DFT results

Sn₂CuAg₅ in Pm
functional: LDA
remark: doubtful: the k-mesh, or the interpolation on it, may be too coarse
mean density of states in a window of roughly ±0.2 eV centred on E_F: 0.259 states/eV per atom